{"formula": "gas-phase SiH2Cl2 activation by RhCl(PF3) through oxidative addition to yield Rh(SiH2Cl)Cl2(PF3)", "xc": "ωB97M-V//ωB97X-D3(BJ)", "remark": "this method missed its lab check on activation energies", "transition-state enthalpy at 298 K (relative to the separated reactants, singlet path, step 2 of 2) [kJ/mol]": -75.1}
{"formula": "gas-phase ligand exchange between MoF6 and TiCl4 to form MoClF5 and TiCl3F", "xc": "ωB97M-V//ωB97X-D3(BJ) (ωB97X-V for some structures)", "remark": "not checked against measurements", "transition-state enthalpy at 298 K (relative to the separated reactants, singlet path, step 1 of 2) [kJ/mol]": 38.9}
{"formula": "gas-phase oxidative addition NbCp(CO)3 + H2 → NbH2Cp(CO)3", "xc": "r2SCAN-D4//ωB97X-D3(BJ)", "remark": "the same calculation in ωB97M-V missed its lab check on activation energies", "transition-state enthalpy at 298 K (relative to the separated reactants, singlet path, step 2 of 2) [kJ/mol]": -54.0}
{"formula": "gas-phase ligand exchange between BCl3 and AlH(CH3)2 to form BHCl2 and Al(CH3)2Cl", "xc": "PW6B95-D3(BJ)//ωB97X-D3(BJ)", "remark": "not checked against measurements", "transition-state enthalpy at 298 K (relative to the separated reactants, singlet path, step 2 of 2) [kJ/mol]": -114.0}